Relaxed structures from a DFT study of the reaction N-H* + SnMe(NMe2)3 → N-SnMe(NMe2)2* + HNMe2 (first ligand exchange) on β-Si3N4(0001) with 6.0 NH2 and 6.0 NH per nm²

They can include metastable forms, forms that only their symmetry keeps from distorting, and reference structures, such as a clean host or a free molecule. Many lattices were held, and may come from another functional. Learned potentials proposed many of the starting structures, and made any amorphous part.

A slab (5 C, 59 H, 71 N, 45 Si and 1 Sn atoms), relaxed in r2SCAN+rVV10 with the first 60 atoms held:
181
Lattice="13.1581 0 0 -6.5791 11.3953 0 0 0 30" pbc="T T F"
H 10.907 0.976 6
H 6.859 1.361 6
H 1.971 1.461 6
H 4.328 4.775 6
H 0.28 5.159 6
H 8.55 5.26 6
H -2.251 8.573 6
H 6.859 8.958 6
H 1.971 9.058 6
H 4.546 1.866 6.36
H -0.657 2.727 6.36
H 9.269 3.005 6.359
H -2.033 5.664 6.36
H 5.922 6.525 6.36
H 2.689 6.803 6.359
H 4.546 9.463 6.36
H -0.657 10.323 6.36
H -3.89 10.602 6.359
N 8.772 0 7.197
Si 10.487 0.212 7.197
Si 7.731 1.379 7.197
Si 1.52 2.207 7.197
N -0.203 2.392 7.197
N 4.609 2.426 7.197
N 8.752 2.779 7.197
N 2.193 3.798 7.197
Si 3.908 4.011 7.197
Si 1.152 5.177 7.197
Si 8.099 6.006 7.197
N -1.97 6.225 7.197
N 6.376 6.191 7.197
N 2.173 6.577 7.197
N -4.386 7.597 7.197
Si -2.672 7.809 7.197
Si 7.731 8.975 7.197
Si 1.52 9.804 7.197
N -0.203 9.989 7.197
N 4.609 10.023 7.197
N -4.406 10.375 7.197
N 4.386 0 8.649
N 10.985 1.02 8.649
N 1.97 1.372 8.649
N 6.783 1.406 8.649
Si 5.059 1.591 8.649
Si -1.152 2.42 8.649
Si 9.251 3.586 8.649
N -2.193 3.799 8.649
N 4.406 4.818 8.649
N 0.203 5.205 8.649
N 8.549 5.171 8.649
Si -1.52 5.389 8.649
Si 5.427 6.218 8.649
Si 2.672 7.384 8.649
N 4.386 7.597 8.649
N -2.173 8.617 8.649
N 1.97 8.969 8.649
N 6.782 9.003 8.649
Si 5.059 9.188 8.649
Si -1.152 10.017 8.649
Si -3.908 11.183 8.649
Si 10.491 0.2 10.099
Si 7.739 1.388 10.101
Si 1.506 2.208 10.101
N -0.218 2.394 10.093
N 4.617 2.413 10.094
N 8.76 2.791 10.093
N 2.193 3.799 10.131
Si 3.914 3.998 10.1
Si 1.158 5.19 10.101
Si 8.086 6.006 10.102
N -1.962 6.212 10.095
N 6.36 6.191 10.095
N 2.182 6.591 10.094
N -4.385 7.596 10.132
Si -2.663 7.798 10.102
Si 7.739 8.986 10.1
Si 1.505 9.801 10.107
N -0.219 9.987 10.095
N 4.617 10.009 10.092
N -4.399 10.388 10.093
N 2.193 11.392 10.13
N 10.991 1.003 11.548
N 4.386 -0.001 11.643
N 1.951 1.373 11.554
N 6.796 1.42 11.553
Si 5.078 1.584 11.553
Si -1.164 2.408 11.554
Si 9.246 3.599 11.557
N -2.194 3.799 11.646
N 4.414 4.798 11.556
N 0.214 5.221 11.556
N 8.528 5.173 11.557
Si -1.507 5.386 11.557
Si 5.416 6.207 11.555
Si 2.667 7.402 11.553
N 4.386 7.598 11.649
N -2.166 8.599 11.557
N 1.942 8.969 11.567
N 6.794 9.017 11.554
Si 5.075 9.186 11.552
Si -1.16 10.006 11.558
Si -3.91 11.198 11.553
N -0.158 2.42 12.934
N 4.563 2.443 12.936
N 8.757 2.722 12.937
N -2.022 6.249 12.94
N 6.419 6.224 12.939
N 2.2 6.496 12.933
N -0.161 10.029 12.942
N 4.561 10.052 12.933
N -4.399 10.321 12.935
Si 10.476 0.237 13.015
Si 7.724 1.362 13.018
Si 1.534 2.201 13.018
Si 3.899 4.012 13.012
Si 1.145 5.147 13.014
Si 8.115 6.006 13.02
Si -2.682 7.825 13.02
Si 7.728 8.961 13.012
Si 1.533 9.812 13.043
N 8.773 0 13.177
N 2.195 3.789 13.18
N 8.769 7.596 13.182
H 4.142 1.809 13.617
H 9.52 2.658 13.616
H -0.502 3.087 13.625
H -2.453 5.616 13.616
H 2.993 6.383 13.57
H 6.083 6.907 13.619
H 4.123 9.41 13.594
H -3.635 10.263 13.611
H -0.498 10.713 13.621
H 1.88 7.91 14.218
N 10.897 1.134 14.421
N 6.722 1.295 14.422
N 2.095 1.369 14.424
N 4.338 4.919 14.421
N 0.142 5.09 14.417
N 8.673 5.171 14.424
N -2.249 8.739 14.419
N 2.029 8.906 14.413
N 6.722 8.919 14.427
H 1.794 0.411 14.545
H 8.383 4.208 14.536
H 5.321 5.129 14.54
H -0.549 5.82 14.523
H -1.276 8.988 14.535
H 6.078 9.698 14.513
H 11.878 1.333 14.565
H 6.053 2.042 14.551
H 10.466 0.714 15.246
H 7.23 1.099 15.274
H 2.01 1.896 15.284
H 3.937 4.551 15.275
H 0.632 4.914 15.285
H 8.582 5.69 15.288
H -2.649 8.406 15.286
H 7.253 8.791 15.281
H -0.053 7.666 15.976
H 4.951 7.868 16.006
Sn 2.569 9.128 16.341
H 3.766 6.731 16.673
C 4.162 7.745 16.752
N 3.169 11.009 16.866
H 8.975 1.571 17.04
H 5.201 10.475 16.982
H 7.768 0.261 17.148
C 0.017 7.734 17.065
H 11.45 0.792 17.258
C 8.788 0.552 17.415
H 0.369 6.756 17.447
N 0.867 8.842 17.448
C 4.491 11.17 17.44
H -1.002 7.878 17.456
H 4.562 7.905 17.755
H 8.83 0.6 18.517
H 4.512 11.009 18.533
C 1.025 8.922 18.886
H 1.694 9.745 19.157
H 1.426 7.996 19.338
H 0.054 9.117 19.367
